With DFT-PBEsol, we obtain for the C<sub>N</sub> defect in hexagonal Sc<sub>3</sub>SnN<sub>2</sub> [P6<sub>3</sub>/mmc, No. 194] (1 in every 12 substituted) a substitution energy of 2.74 eV.

Calculations on tetragonal ordered Mg<sub>0.5</sub>Hg<sub>0.5</sub>Se [I-42d, No. 122] with DFT-PBEsol yield a calculated widest gap near the Fermi level of 0.723 eV and a calculated gap between filled and empty levels of 0.723 eV.

With hybrid DFT (HSE06), we obtain for a neutral Te vacancy (3-fold site) in RhAgTe4 [P2/m] (24-atom cell) a density of states within about 0.4 eV of the Fermi level of 0.304 states/eV per atom.

With rev-vdW-DF2, we obtain for orthorhombic TeSeO<sub>4</sub> [Pmc2<sub>1</sub>, No. 26] a hole mass (harmonic mean over directions) of 2.150 m_e and a median energy of the optical transitions of 5.912 eV.